We ran r²SCAN-D4/SMD//B3LYP-D4 on the aqueous cleavage of the Si-Si bond of SiH2-Si on an edge of a ten-atom cage cut from silicon and capped with H, as on a (100) face (a cluster model of silicon) by HF (3 further explicit waters, etchant at 1 mol/L, associative path) (remark: this method missed its lab check; the change with temperature is unreliable; rough, as its top isn't a saddle) and found that its log10 of the Eyring rate constant per bond (s⁻¹) at 80 °C and 1 M etchant is -3.0.
When the wet-etch step in which HF in water breaks the Si–Si bond of the SiH₃-SiH₃ model of silicon (associative pathway, 6 additional explicit waters, etchant concentration 1 mol/L) is calculated with ωB97M-V/C-PCM//B3LYP-D4 (remark: this method missed its lab check; the change with temperature is unreliable), the log10 of the Eyring rate constant per bond (s⁻¹) at 80 °C and 1 M etchant is -3.6.